At the HSEsol level, the (001) surface of BiF2Cl (Cmcm) (10.8 Å film) shows a calculated min. direct gap of 4.541 eV.

According to r2SCAN meta-GGA, a HfCu<sub>2</sub>Al(10-10) slab (P6<sub>3</sub>/mmc) (3.6 Å film) has a vacuum work function of 3.69 eV.

At the HSE06 hybrid DFT level, Si substituting for Bi (next to 8 Bi and 4 Ca) in CaLaBi6 (P4/mmm) (1 in 24) shows a density of states within about 0.4 eV of the Fermi energy of 0.486 states/eV per atom.

According to vdW-DF-cx, K substituting for Ba in BaW2O6 (C2/m) (1 in 4) (remark: doubtful: it includes the strain energy of another functional's geometry) has a substitution energy E<sub>sub</sub> of 3.13 eV.

At the r2SCAN meta-GGA level, a Rb<sub>2</sub>AcOsO<sub>6</sub>(110) slab (Fm-3m) (6.1 Å film) shows a density of states within about 0.2 eV of the Fermi energy of 0.469 states/eV per atom.

At the DFT (PBEsol) level, Mn<sub>3</sub>Al<sub>5</sub> (P4/mmm) shows a magnetic moment of 0.47 μB/atom.

According to HSE06 hybrid DFT, a Ta<sub>3</sub>Ag<sub>2</sub>(110) slab (I4/mmm) (9.5 Å film) has a density of states within about 0.2 eV of the Fermi energy of 0.503 states/eV per atom.

According to r2SCAN meta-GGA, the neutral point defect Li<sub>i</sub> in Sc<sub>3</sub>Ga<sub>3</sub>Al<sub>2</sub>N<sub>8</sub> (P-4) (32-atom cell) has a largest displacement magnitude among host-lattice atoms of 0.160 Å.